Simulation summary

a free-standing (110) film of 8 cation layers cut from monoclinic (P21/c) Hf0.5Zr0.5O2 (Hf and Zr in alternate planes, with 5 H2O taken up on each face per 38 Å² cell) was studied in r²SCAN+rVV10 (remark: not checked against measurements; some molecules are loosely bound and turn easily; sensitive to the arrangement of H), where its mean cation Bader charge Q$_B$ in cation layer 7 from the higher-vacuum-level side equals 2.67 e and its mean cation Bader charge Q$_B$ in cation layer 8 from the higher-vacuum-level side equals 2.68 e.
Within r²SCAN+rVV10, an unsupported (011) nanosheet comprising 8 cationic layers of orthorhombic Pca21-HfO$_2$ (polar axis c, with 1 NH3 taken up on each face per 37 Å² cell) (remark: not checked against measurements; it may have no barrier to the lower form; only metastable) is found to have a ⟨q$_{Bader}$⟩ of cations in cation layer 7 (numbered from the surface that P points to) of 2.65 e and a ⟨q$_{Bader}$⟩ of cations in cation layer 8 (numbered from the surface that P points to) of 2.62 e.
a free-standing (011) film of 8 cation layers cut from non-polar orthorhombic (Pbcn) ZrO2 (indexed on a 5.0 × 5.6 × 5.2 Å cell, with 3 H2O taken up on each face per 38 Å² cell) was studied in r²SCAN+rVV10 (remark: not checked against measurements; the Pbcn crystal isn't quite a minimum; sensitive to the arrangement of H), where its mean cation Bader charge Q$_B$ in cation layer 7 from the higher-vacuum-level side equals 2.68 e and its mean cation Bader charge Q$_B$ in cation layer 8 from the higher-vacuum-level side equals 2.70 e.